DFT results

formula & symmetry & case & method & remark & result \\
\hline
EtSH adsorbed on α-quartz SiO2(0001) with 9.7 geminal silanols per nm² & - & associative (non-dissociative) adsorption at 0.70 nm⁻² & r2SCAN+rVV10 & - & energy cost of deforming the surface to its adsorbed geometry 0.19 eV; E(adsorbate in adsorbed geometry) − E(relaxed free adsorbate) 0.00 eV; adsorbate-surface interaction energy E_int at the adsorbed geometry -0.63 eV; Ec^nl contribution to E_ads -0.21 eV \\
rutile-type TiO2 & - & (110) film clamped to the lattice of MoO2, space group Imma & GGA-PBEsol & not checked against measurements & lowest zone-center optical phonon frequency of the 24-atom cell without LO-TO splitting 58 1/cm; maximum zone-center optical frequency ω_max for the 24-atom cell excluding LO-TO splitting 806 1/cm \\
the gas-phase dissociative electron attachment e⁻ + In(acac)3 → In(acac)2 + acac⁻ & - & acac: acetylacetonato & B2GP-PLYP-D3(BJ)//ωB97X-D3(BJ) & not checked against measurements & thermochemical threshold at 0 K 1.20 eV \\
wurtzite Al0.67Sc0.33N doped with 16.7% La on the cation sites & - & (0001) film, -2% epitaxial strain, one Al24Sc16La8N48 SQS supercell & r2SCAN+rVV10 & - & ECN of Al 3.9; mean bond length around Al 1.911 Å; ECN of Sc 4.0; mean bond length around Sc 2.098 Å; ECN of La 4.1; mean bond length around La 2.367 Å \\
monoclinic (P21/c) Hf0.5Zr0.5O2 with Sr on 3.12% of the cation sites and compensating vacancies on 1.56% of the O sites & - & clamped to the polar phase's (111) plane at -1% biaxial strain, in its own lowest orientation, one quasi-random Zr16Hf15SrO63 cell & HSE06 on r2SCAN+rVV10 geometries & not checked against measurements; the monoclinic phase is strongly distorted & calculated E_gap (counting any defect levels) 5.43 eV \\
alpha-Al2O3 & R-3c & P on Al's site, net spin 1 μB at charge -1 and 0 μB at charge -2 & HSE & such barriers missed their lab check, and real ones can be far lower & height of the crossing point above the initial-state minimum in the configuration coordinate diagram, electron capture at q = -1 0.02 eV; Marcus barrier height for electron trapping at the defect with charge -1 0.01 eV \\
a-In–Ga–Zn–O with cation ratio In:Ga:Zn = 1:2:1 & - & O atom (bonded to 1 Ga and 2 Zn at 1.83 to 1.94 Å), quenched structure 4, no defects & HSE06 on r2SCAN geometries & such values missed their lab check; a learned potential made the glass & C_Q(¹⁷O) 5.20 MHz \\
clean m-HfO2(-111) & - & N atom (in C4H10N; bonded to H and C, and to Hf of the surface) of reacted SiH2(NHtBu)2 (split into C4H12NSi (on Hf and O) and C4H10N (on Hf)), 0.76 nm⁻² coverage & PBEsol ΔSCF on r2SCAN+rVV10 geometries & not checked against measurements; other products may be lower & core-level N 1s binding-energy shift (relative to N bonded to H, C and Si in gaseous SiH2(NHtBu)2) -1.36 eV \\
diamond-cubic Ge & Fd-3m & B on Ge's site next to interstitial H, at the measured lattice, charge 0, C3v symmetry & GGA-PBEsol & - & defect bond length d_B-H from a single-k-point calculation in the 64-site supercell 1.298 Å \\
initially bare β-Si3N4(10-10), after adsorbing 1.5 Cl per nm² & - & 1.32 nm² cell & r2SCAN+rVV10 & a rebuilt layer, which a real surface needn't reach; from a provisional projection & mean ICOHP in the starting surface of the silicon–nitrogen back bonds that remain intact, surface Si subsequently bonded to 1 added Cl -9.27 eV; ⟨ICOHP⟩ of intact Si–N backbonds, after modification, surface Si with 1 added Cl -8.06 eV \\
amorphous Ga2O3 & - & O atom (bonded to 3 Ga; 3.24 Å from the defect) at interstitial H (charge +1; as a hydroxyl; nearest metals Ga at 2.4 Å, Ga at 2.4 Å, Ga at 2.7 Å, Ga at 2.7 Å and Ga at 2.7 Å) & HSE06 on r2SCAN geometries & such values missed their lab check; a learned potential made the glass & C_Q(¹⁷O) 4.86 MHz \\
electron-impact fragmentation of RuOI2 gas into the cation RuOI⁺ and the atomic anion I⁻ & - & - & B2GP-PLYP-D3(BJ)//ωB97X-D3(BJ) & not checked against measurements; a ground state's spin is unsure & thermochemical threshold at 0 K 8.70 eV \\
bilayer H-MoSTe (top, S-Mo-Te upward)/MoSe2 (bottom) with stacking order AbA CbC & - & stacking sequence read from the bottom up, capital letters denote anions, lattice-matched by strain & r2SCAN+rVV10 & not checked against measurements & energy relative to AbA BaB stacking 8.78 meV per unit cell; interlayer distance between facing atomic planes 3.150 Å; ΔV (top vacuum − bottom vacuum) 1412.2 mV; interlayer shear mode (SM) frequency for rigid layers 15.0 1/cm; ω_LBM (rigid layers) 27.3 1/cm; electron transfer between the layers (positive when the upper layer gains electrons) 3.86 ×10¹² cm⁻² \\
fcc Rh(110) with an O coverage of 8.2 atoms/nm², randomly deposited and annealed & - & mean over 2 configurations, 123 Å² surface unit cell & r2SCAN + Boltzmann transport & this method missed its lab check & complement of the specularity parameter, 1 - p (0 for specular scattering) 0.893; surface-scattering contribution to the resistivity–thickness product per surface, thick-film limit, averaged over current directions 5.33 μΩ cm nm; thickness-normalized surface resistivity contribution, Δρ·t per surface, thick film, [1-10] current direction 3.86 μΩ cm nm; thickness-normalized surface resistivity contribution, Δρ·t per surface, thick film, [001] current direction 6.81 μΩ cm nm \\
wurtzite AlN with 8.33% Ca and 8.33% Hf on the cation sublattice & - & (0001) film, -2% epitaxial strain, one Al40Ca4Hf4N48 SQS supercell & r²SCAN & the same calculation in r2SCAN+rVV10 missed its lab check & optical dielectric constant normal to the c-axis 4.56; ε∞ parallel to c 4.81 \\
gaseous CoBr & - & name: cobalt monobromide & r2SCAN-D4//ωB97X-D3(BJ) & not checked against measurements; a ground state's spin is unsure & AEA 1.60 eV; anion VDE 1.78 eV \\
cluster of 4 Sb atoms on a WS2 monolayer & - & no chemical reaction with the support & HSE06+D3(BJ)//r2SCAN+rVV10 & the same calculation in r2SCAN+rVV10 missed its lab check; the flat form isn't level & energy of the heaped or upright form less the flat-lying form -1.62 eV \\
TS of the protolysis NbF5(g) + N2H4(g) → Nb(NH2NH)F4(g) + HF(g) & - & on the singlet surface & ωB97X-D3(BJ) & - & unsigned imaginary frequency νi 136 1/cm; sum of Hirshfeld charges on the atoms of the first reactant -0.23 e \\
reaction HBr* → Br* + H* on Si-terminated TiSi(210) (axes b < c < a) & - & - & harmonic transition-state theory on RPBE//rev-vdW-DF2 & the saddle is mainly another motion than the bond's breaking & log10 of the forward rate constant in s⁻¹ at 200 °C 12.8; log10 of the forward rate constant in s⁻¹ at 300 °C 12.9; log10 of the forward rate constant in s⁻¹ at 400 °C 12.9; log10 of the reverse rate coefficient in s⁻¹ per surface site at 300 °C, for unit coverages of the reacting species 3.3; log10 of the reactive sticking probability at 300 °C -1.3 \\
bare copper(111) & - & HCOOH adsorbed, supercell area of 0.88 nm² & transition-state theory on r2SCAN+rVV10 & - & activation energy of non-dissociative desorption at 250 °C (Arrhenius) 0.52 eV; log10 A (s⁻¹), molecular desorption, 250 °C 16.0; base-10 logarithm of the rate constant for desorption of the intact molecule in s⁻¹ at 150 °C 9.8; base-10 logarithm of the rate constant for desorption of the intact molecule in s⁻¹ at 250 °C 11.0; base-10 logarithm of the rate constant for desorption of the intact molecule in s⁻¹ at 350 °C 11.8; base-10 logarithm of the rate constant for desorption of the intact molecule in s⁻¹ at 450 °C 12.3 \\
titanium & P63/mmc & interstitial Si diffusion & r²SCAN & - & Si magnetic moment in the lowest-energy configuration 0.0 μB; ΔV_rel (ground state) 18.3 Å³; nearest silicon-titanium separation in the lowest-energy state 2.34 Å \\
tetragonal (P42/nmc) HfO2 with La on 6.25% of the cation sites and Ta on 6.25% of the cation sites & - & stress-free, one quasi-random Hf28La2Ta2O64 cell & HSE & not checked against measurements; the tetragonal cell is distorted, and is tetragonal only on average & shortest pseudocubic lattice parameter 5.113 Å; intermediate pseudocubic lattice parameter 5.119 Å; pseudocubic long-axis length 5.213 Å \\
isolated slab with 8 metal-atom layers built from bulk Fm-3m ZrO2 in the (110) orientation & - & 2 H2O(ads) per side per cell, cell area 36 Å² & one-shot HSE06 on r2SCAN+rVV10 orbitals and geometries & not checked against measurements & bulk energy of the parent phase with respect to monoclinic P21/c bulk 174.4 meV per cation \\
the gas-phase reaction Mg(OiPr)2 → Mg(OiPr) + OiPr & - & - & CCSD(T)//PBE0-D3(BJ) & not checked against measurements & bond dissociation enthalpy at 298 K 407.6 kJ mol⁻¹ \\
the aqueous cleavage of the Si-N bond of Si(NH2)2F-NHSiH3 (a cluster model of silicon nitride) by HF with HCl & - & 3 further explicit waters, etchant at 1 mol/L, its parts already together, associative path & ωB97M-V/SMD//B3LYP-D4 & this method missed its lab check; the change with temperature is unreliable; probably overstates the barrier, as another protonated group would leave first; ωB97M-V's Si-N barriers are far below those from measured etch rates & overall free-energy barrier ΔG‡ (80 °C, largest climb from the reactants or any earlier minimum) 31.4 kJ mol⁻¹; log10 of the per-bond transition state theory rate in s⁻¹ at 80 °C with 1 M preformed etchant complex 8.2 \\
gas-phase dissociation Hacnac → CH3NHC(CH)CH3 + CH3CO & - & parent molecule: 4-methylamino-3-penten-2-one & B2GP-PLYP-D3(BJ)//ωB97X-D3(BJ) & not checked against measurements & energy required to break the bond at T = 0 K 4.58 eV \\
bare ruthenium(0001) & - & reaction RuCp2 → C10H9Ru* + H* (by C-H scission; RuCp2 = bis(cyclopentadienyl)ruthenium) at a full inhibitor layer of aniline (bound by aniline → C6H6N* + ½ H2; 1.9 per nm²), less one molecule per cell,, supercell area of 1.57 nm² & rev-vdW-DF2//r2SCAN+rVV10 & not checked against measurements & transition-state energy relative to the separated reactants -1.25 eV; Ea from the adsorbed state 0.80 eV; inhibitor-induced shift in transition-state energy (inhibited minus uninhibited surface, each at its best site) 0.46 eV; final-state energy with products adsorbed, relative to reactants at infinite separation -1.79 eV \\
reaction MnBr(g) + e⁻ → Mn⁺(g) + Br⁻(g) + e⁻ & - & - & ωB97M-V//ωB97X-D3(BJ) & not checked against measurements & thermochemical threshold at 0 K 7.00 eV \\
Si3N4/Al0.25Ga0.75N (polar faces) & - & Al atom (bonded to 4 N at 1.89 to 1.91 Å; 5.8 Å into the Al0.25Ga0.75N from the interface at the metal face (0001) of Al0.25Ga0.75N) in a stack & r2SCAN ΔSCF on HSE06 geometries & atoms' shifts narrowly missed their lab check; one small model of the interface; the frozen core made Al's shifts 12% off in test molecules & Al 2p CLS vs. mean BE inside Al0.25Ga0.75N -0.01 eV \\
the gas-phase reaction SnF4(AsH3) → SnF4 + AsH3 & - & - & a collision-limit estimate on ωB97M-V//PBE0-D3(BJ) & not checked against measurements & upper-limit estimate of log10(k∞ / s⁻¹) at T = 200 °C 12.2; upper-limit estimate of log10(k∞ / s⁻¹) at T = 300 °C 13.0 \\
(2×1)-reconstructed Si0.5Ge0.5(100) surface with every dimer atom capped by a single Cl, after adsorbing 3.3 × 10¹⁴ O atoms/cm² & - & cell area 1.23 nm² & r2SCAN+rVV10 & a rebuilt layer, which a real surface needn't reach; from a provisional projection; one random arrangement of the alloy & arithmetic mean of the O-Si ICOHP over added O atoms bonded to 2 Si -8.41 eV; average covalent bond order ICOBI between O and Si for newly added O bonded to 2 Si 0.76 \\
gas-phase ion-pair formation e⁻ + SnHEt3 → SnEt3⁺ + H⁻ + e⁻ & - & - & ωB97M-V//ωB97X-D3(BJ) & not checked against measurements & thermochemical threshold at 0 K 8.56 eV \\